Calculated properties

## cubic In2O3 (space group Ia-3) in which Se replaces 1.04% of the O atoms (4.8×10²⁰ cm⁻³), without spin-orbit coupling, periodic arrangement of neutral dopant atoms, undoped bulk r2SCAN cell dimensions
DFT-r2SCAN results
remark: the same calculation in HSE06 missed its lab check; other states lie between the host-like edges
calculated change in the band gap on doping (between the host-like band edges): 0.052 eV

## CdTe (F-43m) with N on 6.25% of the Te sites (9.0×10²⁰ cm⁻³), periodic array of neutral dopants, at the undoped r2SCAN+rVV10 lattice, no spin-orbit coupling
DFT-r2SCAN results
remark: the same calculation in HSE06 missed its lab check
calculated change in the band gap on doping (between the host-like band edges): -0.354 eV

## ZnSe (space group F-43m) doped with Al to 1.4×10²¹ cm⁻³ (6.25% substitution of Zn), without spin-orbit coupling, periodic arrangement of neutral dopant atoms, undoped bulk r2SCAN cell dimensions
DFT-r2SCAN results
remark: the same calculation in HSE06 missed its lab check
calculated change in the band gap on doping (between the host-like band edges): 0.019 eV

## Si3Ge:Tl (P-4m2, [Tl] = 7.5×10²⁰ cm⁻³, 2.08% of Si sites), ordered alloy host, neutral periodic dopants, site surrounded by 2 Si and 2 Ge, undoped r2SCAN lattice kept, Wyckoff site symmetry mm2, no SOC
LAK on r2SCAN geometries results
remark: the same calculation in HSE06 missed its lab check; another form is close in energy, and other methods may prefer it
calculated change in the band gap on doping (between the host-like band edges): -0.172 eV

## P-doped β-Ga2O3 (C2/m, 1.67% of Ga sites substituted, 6.3×10²⁰ cm⁻³), charge-neutral periodic doping, site bonded to 4 oxygen atoms, cell fixed to the undoped r2SCAN lattice, dopant site symmetry m, no spin-orbit interaction
DFT-r2SCAN results
remark: the same calculation in HSE06 missed its lab check
calculated change in the band gap on doping (between the host-like band edges): -0.048 eV

## bulk InSb (F-43m) in which 3.12% of the antimony sites are occupied by carbon (impurity density 4.5×10²⁰ cm⁻³), ordered doping with neutral centers, lattice parameters constrained to undoped r2SCAN+rVV10 values, excluding spin-orbit coupling
TASK on r2SCAN geometries results
remark: the same calculation in HSE06 missed its lab check
calculated change in the band gap on doping (between the host-like band edges): -0.250 eV

## cubic SrTiO3 (Pm-3m) with Sb/(Sb+Ti) = 12.5% (2.1×10²¹ cm⁻³), without spin-orbit coupling, periodic arrangement of neutral dopant atoms, undoped bulk r2SCAN cell dimensions
HSE06 on r2SCAN geometries results
remark: this method missed its lab check; forms that distort the whole host were lower
calculated change in the band gap on doping (between the host-like band edges): 0.319 eV

## InP (space group F-43m) doped with Al to 1.2×10²¹ cm⁻³ (6.25% substitution of In), ordered doping with neutral centers, lattice parameters constrained to undoped r2SCAN+rVV10 values, excluding spin-orbit coupling
TASK on r2SCAN geometries results
remark: the same calculation in HSE06 missed its lab check
calculated change in the band gap on doping (between the host-like band edges): 0.078 eV

## substitutionally F-doped MgZnO2 (Pmc21, 3.12% of O sites, 1.3×10²¹ cm⁻³), ordered alloy, periodic array of neutral dopants, site beside 2 Mg and 2 Zn, at the undoped r2SCAN lattice, site symmetry m, no spin-orbit coupling
DFT-r2SCAN results
remark: the same calculation in HSE06 missed its lab check; another form is close in energy, and other methods may prefer it
calculated change in the band gap on doping (between the host-like band edges): -0.084 eV

## InAlP2, P-4m2 phase, with 6.25% of P replaced by S (1.4 × 10^21 cm^-3), neutral dopants arranged periodically in an ordered alloy, fixed undoped r2SCAN cell, without spin-orbit interaction
TASK on r2SCAN geometries results
remark: the same calculation in HSE06 missed its lab check; the band edge that is followed isn't the host's outermost in this method
calculated change in the band gap on doping (between the host-like band edges): 0.007 eV